Calculated properties

[HSE06@PBE] SrCa3Zn2N4 (space group Amm2), +0.75% biaxial strain in the (001) plane: calculated smallest direct gap = 1.846 eV
[DFT (PBEsol)] TiV2NbO8 (space group Cmm2), +1.12% shear strain between [001] and [100]: density of states within about 0.4 eV of the Fermi level = 0.384 states/eV per atom, spin polarisation near the Fermi level = 82.68 %, largest spin moment on one atom = 1.374 μB, energy relative to the unstrained cell = 0.447 meV/atom, shear stress = 1.214 GPa
[DFT (PBE)] GeSi2N4 (space group Cc), -2% biaxial strain in the (001) plane: lattice constant a = 6.446 Å, lattice constant b = 9.205 Å, lattice constant c = 5.727 Å, density = 4.362 g/cm³, mean distance to the nearest neighbour = 1.747 Å, shortest distance from Ge to its first shell of neighbours = 1.817 Å
[PET-OMat-S (machine-learned potential)] MnRh2Lu (space group Fm-3m), on the lattice of MnRh2Ti: longitudinal speed of sound in a polycrystal = 5.506 km/s, transverse speed of sound in a polycrystal = 2.596 km/s, elastic Debye temperature = 356.9 K
[DFT (r2SCAN)] Bi4AsO4I (space group C2/m): shortest distance from Bi to its first shell of neighbours = 2.195 Å, longest distance from Bi to its first shell of neighbours = 2.453 Å
[HSE06@PBE] ZnCl2, sheet: calculated band gap = 6.10 eV
[hybrid DFT (HSE06)] boron nitride, isolated sheet: calculated band gap = 5.62 eV
[DFT (PBEsol)] Ba2LiScO4 (space group P4/mmm), +1% biaxial strain in the (001) plane, other dimensions held (remark: doubtful): energy relative to the unstrained cell = 1.997 meV/atom
[DFT (PBE)] tetragonal strontium tungstate, at 6 GPa: volume = 14.1 Å³/atom
[DFT (PBE)] GeSi2O6 (space group C222), -1.5% biaxial strain in the (001) plane: calculated band gap = 4.59 eV
[DFT (PBEsol)] CdI2-type palladium ditelluride, +0.8% biaxial strain in the (0001) plane: strain normal to the (0001) plane = -0.907 %
[DFT (LDA)] Co4NiPtCu2 (space group P2/m): volume = 11.0 Å³/atom